Calculated properties

Q: What does PBEsol on HSE06 geometries give for the lanthanum-tungsten pair (La_Zr–W_Hf) in HfZrO4 (Pc) (polar orthorhombic phase, Hf and Zr in alternate (001) planes, charge 0, spin 1/2, about C1 symmetry, nucleus: O with 1 W at 2.09 Å, 2 Zr at 2.15 to 2.37 Å and 1 Hf at 2.22 Å, 2.09 Å from the atom with the most spin)?
A: The isotropic ¹⁷O hyperfine coupling a is 1.11 MHz, the axial ¹⁷O hyperfine coupling b (A∥ = a + 2b) is -4.53 MHz, the quadrupole coupling eQVzz/h of ¹⁷O is -2.00 MHz and the net spin on the atom (in its Voronoi cell) is 0.042 electrons.

Task: estimate the HSE06 result for Ta on Hf's site next to interstitial H in HfO2 (Pca21) (charge -3, spin 1/2, about C1 symmetry, nucleus: O with 3 Hf at 2.03 to 2.13 Å, 3.26 Å from the atom with the most spin) (remark: the electron may be partly the host's own).
Answer: isotropic ¹⁷O hyperfine coupling a -10.4 MHz, axial ¹⁷O hyperfine coupling b (A∥ = a + 2b) -2.05 MHz, quadrupole coupling eQVzz/h of ¹⁷O 1.99 MHz, field-gradient asymmetry η 0.51, net spin on the atom (in its Voronoi cell) 0.021 electrons and net s spin on the atom (in its PAW sphere) 0.001 electrons

Task: estimate the PBEsol on HSE06 geometries result for the lanthanum-titanium pair (La_Zr–Ti_Zr) in m-ZrO2 (charge 0, spin 1/2, about C1 symmetry, nucleus: O with 3 Zr at 2.06 to 2.14 Å, 2.68 Å from the atom with the most spin) (remark: a lower, rearranged state exists).
Answer: isotropic ¹⁷O hyperfine coupling a -4.08 MHz, axial ¹⁷O hyperfine coupling b (A∥ = a + 2b) -6.23 MHz and net spin on the atom (in its Voronoi cell) 0.038 electrons

Task: estimate the HSE06 result for the germanium-lanthanum pair (Ge_Al–La_Al) in α-Al2O3 (charge 0, spin 1/2, about C1 symmetry, nucleus: O with 3 Al at 1.82 to 1.97 Å and 1 Ge at 1.96 Å, 1.96 Å from the atom with the most spin) (remark: this charge is never the stable one).
Answer: isotropic ¹⁷O hyperfine coupling a -114 MHz, axial ¹⁷O hyperfine coupling b (A∥ = a + 2b) -18.9 MHz, quadrupole coupling eQVzz/h of ¹⁷O 2.57 MHz, field-gradient asymmetry η 0.66, net spin on the atom (in its Voronoi cell) 0.113 electrons and net s spin on the atom (in its PAW sphere) 0.013 electrons

Task: estimate the HSE06 result for Fe on Ga's site next to Ge on Ga's site in beta-Ga2O3 (C2/m) (charge 0, spin 2, on the Ga site with 4 O at a mean 1.84 Å and the Ga site with 6 O at a mean 2.00 Å, about C1 symmetry, nucleus: O with 3 Ga at 1.85 to 2.06 Å and 1 Fe at 2.09 Å, 2.09 Å from the atom with the most spin, mean of 2 alike).
Answer: isotropic ¹⁷O hyperfine coupling a -9.41 MHz, axial ¹⁷O hyperfine coupling b (A∥ = a + 2b) -1.78 MHz, net spin on the atom (in its Voronoi cell) 0.041 electrons, net s spin on the atom (in its PAW sphere) 0.004 electrons and net p spin on the atom (in its PAW sphere) 0.025 electrons